- Ca3PdCu (P21/m), (010) surface, 6.3 Å film: HSE12s+SOC computed E_g 0.00 eV
- WMn₂Ga (Fm3̄m): HSE computed E_g 0.00 eV
- TeSe₂ (R3̄m), freestanding sheet, thickness of 2 layers: rSCAN computed E_g 0.49 eV
- HfRe₂S₃Se₂Te (Cm): DFT-LDA computed E_g 0.24 eV
- MgCe (Pm3̄m): HSE computed E_g 0.00 eV; vs measured: band gap = 0 eV (CsCl type, a metal, no gap)
- TiSi2C3 (P3m1): sX-LDA computed E_g 1.64 eV
- (100) CaPtGeSi₂ surface (I4mm), 6.4 Å thick: HSE computed E_g 0.00 eV
- (100) Y₂Zn₂Al surface (P4/mbm), 6.9 Å thick: GGA-PBEsol computed E_g 0.00 eV
- (100) CdHgOSe surface (Pca2₁), 6.7 Å thick: HSE computed E_g 1.41 eV
- (100) Rb₂AsOF₅ surface (I4mm), 11.8 Å thick: GGA-PBEsol computed E_g 3.33 eV
- ordered In₀.₅Ga₀.₅GeTe₃ (P312): HSE06+D3(BJ) computed E_g 0.52 eV
- (101) Ag₄Cu surface (I4/m), 10.0 Å thick: HSE computed E_g 0.00 eV
- (100) Ag₂AsSe₃ surface (Imm2), 9.1 Å thick: HSE computed E_g 1.36 eV
- (100) Mg₂CdS₂Se surface (Cmc2₁), 6.2 Å thick: HISS computed E_g 4.11 eV
- MnNiAl₂ (P4/mmm): HISS computed E_g 0.00 eV
- Sr3P2 (P-3m1), (10-10) surface, 4.4 Å film: GGA-PBEsol computed E_g 0.00 eV
- Ba4InO (I41/a), (001) surface, 18.0 Å film: r2SCAN+rVV10 computed E_g 0.00 eV
- CdInPSe, (112̄0) slab, film thickness ~8 Å, plane indexed on the ordered lattice, As replacing the outermost P atoms: HISS computed E_g 2.38 eV
- Mo₅Al (C2/m): revTPSS computed E_g 0.00 eV
- (110) BaGeP₂ surface (I4̄2d), 10.2 Å thick: HISS computed E_g 1.96 eV
- Ag₂In₃ (C2/m): HSE computed E_g 0.00 eV
- Sc4InGaN2 (P-6m2): HISS computed E_g 0.00 eV
- CaScSe₂, (100) slab, approx. thickness: 8 Å, orientation: {110} (parent cubic basis), substitution: Ba for outermost Ca: WC computed E_g 0.00 eV
- TlFeS₂ (C2/m): GGA-PBEsol (remark: not the ground state; doubtful) computed E_g 0.00 eV
- BaIrAl₂In₂ (Pmc2₁): HSE computed E_g 0.00 eV
- (101̄0) AuCuSn₂ surface (P3̄m1), 3.7 Å thick: HSEsol computed E_g 0.00 eV
- vacancy-ordered double perovskite Rb2ZrCl6 (Fm-3m): HSE computed E_g 5.03 eV
- (100) BeCdSn₂As₄ surface (I4̄), 14.5 Å thick: HSE computed E_g 1.35 eV
- Mg₂Pt₆B (Fm3̄m): DFT-LDA computed E_g 0.00 eV
- BaCaAg2Zn2 (P-3m1), (11-20) surface, 7.0 Å film: HSEsol+SOC computed E_g 0.00 eV
- TeP₂O₆ClF (P3): HSE06+D3 computed E_g 5.07 eV
- (010) Pb₃CdSSe₃ surface (Cm), 6.3 Å thick: HSE computed E_g 0.99 eV